At the SCAN+rVV10 level, Y3LuNi4Sb4 [P-43m, no. 215] (remark: doubtful: it includes the strain energy of another functional's geometry) shows a formation energy referenced to the F-43m phases of YNiSb and LuNiSb of 2.807 meV atom⁻¹.

At the DFT-LDA level, YLuNi2Sb2 [P-4m2, no. 115] shows a formation energy referenced to the F-43m phases of YNiSb and LuNiSb of 2.644 meV atom⁻¹.